{"compound": "Si(001)/SiO₂/Hf₀.₅Zr₀.₅O₂ stack", "system": "Si dangling bond (backed by two Si and one O) (charge 0; spin moment 1 μB; 0.5 Å into the Si from the Si/SiO2 interface at the channel's lower face; nearest its centre are Si at 0.0 Å, O at 1.6 Å and Si at 2.3 Å) in a stack", "method": "PBEsol on HSE06 geometries", "remark": "atoms' shifts narrowly missed their lab check; one small model of the interface", "initial-state contribution to the defect-induced Si 2p binding-energy shift of an atom 3.8 Å from the defect's center [eV]": 0.01, "defect-induced initial-state Si 2p binding-energy shift averaged over 2 atoms 3.9 Å from the defect center [eV]": 0.00, "initial-state contribution to the defect-induced Si 2p binding-energy shift of an atom 4.1 Å from the defect's center [eV]": 0.00, "initial-state contribution to the defect-induced O 1s binding-energy shift of an atom 4.1 Å from the defect's center [eV]": 0.02, "defect-induced initial-state O 1s binding-energy shift averaged over 2 atoms 4.2 Å from the defect center [eV]": -0.01, "initial-state contribution to the defect-induced Si 2p binding-energy shift of an atom 4.2 Å from the defect's center [eV]": 0.01}
{"compound": "Si₃N₄/Al₀.₂₅Ga₀.₇₅N stack with interfaces on the polar Al₀.₂₅Ga₀.₇₅N faces", "system": "Si dangling bond (backed by three N) (charge +1; 4.9 Å into the amorphous Si3N4 from the interface at the N face (000-1) of Al0.25Ga0.75N; nearest its centre are Si at 0.0 Å, N at 1.6 Å and N at 1.6 Å) in a stack", "method": "PBEsol on HSE06 geometries", "remark": "atoms' shifts narrowly missed their lab check; one small model of the interface", "initial-state contribution to the defect-induced Si 2p binding-energy shift of an atom 3.2 Å from the defect's center [eV]": 0.56, "initial-state contribution to the defect-induced N 1s binding-energy shift of an atom 3.2 Å from the defect's center [eV]": 0.43, "defect-induced N 1s XPS binding energy shift in the initial-state approximation for the one atom of the lower-valued of 2 types located 3.6 Å from the center of the defect [eV]": 0.40, "defect-induced initial-state N 1s binding-energy shift for one atom 3.6 Å from the defect center (higher-valued of 2 site types at that distance) [eV]": 0.53}
{"compound": "HfO₂/SiO₂ on (001) Si₀.₇₅Ge₀.₂₅ coherently strained to silicon", "system": "Si vacancy with added 4 H (charge 0; 3.0 Å into the Si0.75Ge0.25 from the Si0.75Ge0.25/SiO2 interface at the channel's upper face; nearest its centre are H at 1.1 Å, H at 1.1 Å and H at 1.2 Å) in a stack", "method": "PBEsol on HSE06 geometries", "remark": "atoms' shifts narrowly missed their lab check; one small model of the interface; the alloy is an ordered stand-in", "initial-state contribution to the defect-induced Si 2p binding-energy shift of an atom 3.9 Å from the defect's center [eV]": -0.02, "defect-induced Si 2p core-level binding energy shift (initial-state approximation, mean of 2 atoms at 4.0 Å from the defect centre, lower-valued of 2 groups there) [eV]": -0.09, "defect-induced initial-state Si 2p binding-energy shift for one atom 4.0 Å from the defect center (higher-valued of 2 site types at that distance) [eV]": -0.04, "initial-state contribution to the defect-induced Ge 2p binding-energy shift of an atom 4.0 Å from the defect's center [eV]": -0.02, "defect-induced initial-state Si 2p binding-energy shift averaged over 3 atoms 4.1 Å from the defect center [eV]": -0.07, "initial-state contribution to the defect-induced Si 2p binding-energy shift of an atom 4.3 Å from the defect's center [eV]": -0.11}
{"compound": "SiO₂ on the (110) surface of Si₀.₇₅Ge₀.₂₅ constrained in plane to the silicon lattice", "system": "O vacancy (charge 0; 3.4 Å into the amorphous SiO2 from the interface; nearest its centre are Si at 1.2 Å, Si at 1.2 Å and O at 2.3 Å) in a stack", "method": "PBEsol on HSE06 geometries", "remark": "atoms' shifts narrowly missed their lab check; one small model of the interface", "defect-induced initial-state Si 2p binding-energy shift averaged over 2 atoms 1.2 Å from the defect center [eV]": -0.11, "defect-induced O 1s XPS binding energy shift in the initial-state approximation for the one atom of the lower-valued of 2 types located 2.3 Å from the center of the defect [eV]": 0.02, "mean initial-state O 1s core-level shift (CLS) in binding energy due to the defect for 2 atoms at 2.3 Å from its centre (higher in value of 2 inequivalent sets there) [eV]": 0.11, "defect-induced O 1s core-level binding energy shift (initial-state approximation, mean of 2 atoms at 2.4 Å from the defect centre, lower-valued of 2 groups there) [eV]": 0.03, "defect-induced initial-state O 1s binding-energy shift for one atom 2.4 Å from the defect center (higher-valued of 2 site types at that distance) [eV]": 0.08, "defect-induced initial-state Si 2p binding-energy shift averaged over 2 atoms 3.4 Å from the defect center [eV]": -0.04}